## orthorhombic perovskite sodium tantalum oxide (Pnma, #62), calculated at 600 K
r²SCAN results
lattice thermal conductivity along the a axis: 2.7 W/m·K
lattice thermal conductivity along the b axis: 2.6 W/m·K
c-axis phonon thermal conductivity k_ph: 2.8 W/m·K

## orthorhombic GdMnGe2O7 (Cmme, #67), calculated at 300 K
r2SCAN+U results
lattice thermal conductivity along the a axis: 6.3 W/m·K
lattice thermal conductivity along the b axis: 6.4 W/m·K
c-axis phonon thermal conductivity k_ph: 8.7 W/m·K